With r²SCAN+rVV10, we obtain for Cs3ZnCl5 (cesium zinc chloride) (I4/mcm) a computed band gap of 5.07 eV.